{"compound": "monoclinic AlBeMgAgTe₄", "space_group": "Pc, monoclinic", "method": "a search for surface states (r2SCAN+rVV10)", "calculated surface electronic gap from a semilocal exchange-correlation functional [eV]": 2.37}
{"compound": "tetragonal Ga₂MgGeN₄", "space_group": "I-42m, tetragonal", "method": "a search for surface states (r2SCAN)", "remark": "may differ on a face or cut of like energy", "calculated surface electronic gap from a semilocal exchange-correlation functional [eV]": 2.10}
{"compound": "BaCdTe2", "space_group": "I4/mcm", "method": "a search for surface states (r2SCAN+rVV10)", "remark": "may differ on a face or cut of like energy", "calculated surface electronic gap from a semilocal exchange-correlation functional [eV]": 1.47}
{"compound": "CaScAl3O7", "space_group": "P21/c", "method": "a search for surface states (r2SCAN)", "calculated surface electronic gap from a semilocal exchange-correlation functional [eV]": 4.61}